Simulation summary

| compound | space group | theory | theoretical band gap [eV] |
|---|---|---|---|
| Ag2CuC3N3S3 | Cm | HSE12s | 3.43 |